Calculated properties

At the r2SCAN level, Zr3CS3 (P21/m) shows an interband ε2 (0.5 eV) of 12, an interband ε2 (0.75 eV) of 5.9, an interband ε2 (1 eV) of 13, an interband ε2 (1.25 eV) of 14, an interband ε2 (1.5 eV) of 16 and an interband ε2 (2 eV) of 7.0.
According to r2SCAN, tetragonal VCoRh2 (P4/mmm) has an interband ε2 (3 eV) of 25 and an interband ε2 (5 eV) of 7.2.
At the r2SCAN level, orthorhombic YRhAl (Pnma) shows an interband ε2 (3 eV) of 14 and an interband ε2 (5 eV) of 7.1.
At the r2SCAN level, Y5RuAg2 (Pbam) shows an interband ε2 (0.5 eV) of 73, an interband ε2 (0.75 eV) of 40, an interband ε2 (1 eV) of 28, an interband ε2 (1.25 eV) of 24, an interband ε2 (1.5 eV) of 19 and an interband ε2 (2 eV) of 15.
According to r2SCAN, orthorhombic Ba2AuIn5 (Cmcm) has an interband ε2 (0.5 eV) of 65, an interband ε2 (0.75 eV) of 52, an interband ε2 (1 eV) of 31, an interband ε2 (1.25 eV) of 35, an interband ε2 (1.5 eV) of 26 and an interband ε2 (2 eV) of 21.
According to r2SCAN, NiPdCuSn (F-43m) has an interband ε2 (3 eV) of 7.1 and an interband ε2 (5 eV) of 8.9.
According to r2SCAN, CaPd6As4 (P-6m2) has an interband ε2 (0.5 eV) of 89, an interband ε2 (0.75 eV) of 59, an interband ε2 (1 eV) of 42, an interband ε2 (1.25 eV) of 28, an interband ε2 (1.5 eV) of 20 and an interband ε2 (2 eV) of 13.
At the r2SCAN level, hexagonal Hf2NbB6 (P6/mmm) shows an interband ε2 (0.5 eV) of 30, an interband ε2 (0.75 eV) of 28, an interband ε2 (1 eV) of 22, an interband ε2 (1.25 eV) of 19, an interband ε2 (1.5 eV) of 14 and an interband ε2 (2 eV) of 12.
At the r2SCAN level, orthorhombic BiIn2MoO8 (Cmmm) shows an interband ε2 (3 eV) of 2.9 and an interband ε2 (5 eV) of 2.1.
According to r2SCAN, La3Ni4Ga4 (I-43m) has an interband ε2 (3 eV) of 14 and an interband ε2 (5 eV) of 7.6.
According to r2SCAN, orthorhombic Ni5Al3 (Cmmm) has an interband ε2 (0.5 eV) of 46, an interband ε2 (0.75 eV) of 59, an interband ε2 (1 eV) of 37, an interband ε2 (1.25 eV) of 37, an interband ε2 (1.5 eV) of 32 and an interband ε2 (2 eV) of 18.
According to r2SCAN, orthorhombic Ni3Ge (Pmmn) has an interband ε2 (3 eV) of 8.2 and an interband ε2 (5 eV) of 8.9.